* Ba2LuSbO6 in Fm-3m, neutral Sb vacancy defect (VSb), supercell of 40 atoms: PBEsol+D3(BJ) net magnetic moment of the simulation cell (spin only) 0.940 μB, highest spin magnetic moment among all atomic sites 0.111 μB
* MgCu2SiSe4 in Pmn21, Co-on-Cu substitution (CoCu), on 1 of 8 sublattice sites: r2SCAN+rVV10 net magnetic moment of the simulation cell (spin only) 2 μB, highest spin magnetic moment among all atomic sites 1.869 μB
* BaSiP2O8 in C2/m, Mo substituting for Si, 1 in 4: DFT (PBEsol) net magnetic moment of the simulation cell (spin only) 2 μB, highest spin magnetic moment among all atomic sites 1.141 μB
* Rb2FeSe2O6 in R-3m, neutral O interstitial (O_i), supercell of 44 atoms: DFT (PBEsol) net magnetic moment of the simulation cell (spin only) 16 μB, highest spin magnetic moment among all atomic sites 3.626 μB
* B20 CoSi in P213, Ag-on-Si substitution (AgSi), x_Ag = 3.12%: r2SCAN+rVV10 (remark: doubtful: the moment doesn't fit the electron count, so bands are partly filled on this k-mesh) net magnetic moment of the simulation cell (spin only) 3.942 μB, highest spin magnetic moment among all atomic sites 0.710 μB
* Li2HfTeO6 in R3, N-on-O substitution (NO) (4-fold site), on 1 of 24 sublattice sites: EV93 net magnetic moment of the simulation cell (spin only) 0.995 μB, highest spin magnetic moment among all atomic sites 0.554 μB
* RbFe2Te3 in C2221, Mn-on-Fe substitution (MnFe), on 1 of 8 sublattice sites: HSE06 hybrid DFT net magnetic moment of the simulation cell (spin only) 1 μB, highest spin magnetic moment among all atomic sites 4.364 μB
* Ba5Pd2Sn in Fmmm, neutral interstitial H atom (H_i), supercell of 32 atoms: DFT (PBEsol) (remark: doubtful: the moment doesn't fit the electron count, so bands are partly filled on this k-mesh) net magnetic moment of the simulation cell (spin only) 1.714 μB, highest spin magnetic moment among all atomic sites 0.038 μB
* MgHgZn2Te4 in P3m1, neutral Mg vacancy, 32-atom cell: r2SCAN+D4 (remark: doubtful) net magnetic moment of the simulation cell (spin only) 0.340 μB, highest spin magnetic moment among all atomic sites 0.099 μB
* SrMoF6 in P312, neutral F interstitial (F_i), supercell of 24 atoms: r2SCAN+D3(BJ)-ATM net magnetic moment of the simulation cell (spin only) 5 μB, highest spin magnetic moment among all atomic sites 1.153 μB
* Ca2TiO4 in Fddd, neutral Ca vacancy defect (VCa), supercell of 28 atoms: vdW-DF2 net magnetic moment of the simulation cell (spin only) 2 μB, highest spin magnetic moment among all atomic sites 0.361 μB
* zincblende ZnO, Ag-on-Zn substitution (AgZn), on 1 of 16 sublattice sites: WC net magnetic moment of the simulation cell (spin only) 0.993 μB, highest spin magnetic moment among all atomic sites 0.248 μB
* wurtzite MgSe, Na-on-Mg substitution (NaMg), on 1 of 18 sublattice sites: r2SCAN+D4 net magnetic moment of the simulation cell (spin only) 1 μB, highest spin magnetic moment among all atomic sites 0.149 μB
* VMo2CrO6 in R3, neutral Mo interstitial (Mo_i), supercell of 40 atoms: DFT-LDA (remark: doubtful) net magnetic moment of the simulation cell (spin only) 0.174 μB, highest spin magnetic moment among all atomic sites 0.116 μB
* InGa3Al2N6 in P31m, C-on-N substitution (CN) (next to 1 Al and 3 Ga), on 1 of 18 sublattice sites: mTASK net magnetic moment of the simulation cell (spin only) 1 μB, highest spin magnetic moment among all atomic sites 0.273 μB
* BaTiO3 in C2221, Li-on-Ti substitution (LiTi) (site 1 of 2), on 1 of 6 sublattice sites: r2SCAN meta-GGA net magnetic moment of the simulation cell (spin only) 3 μB, highest spin magnetic moment among all atomic sites 0.525 μB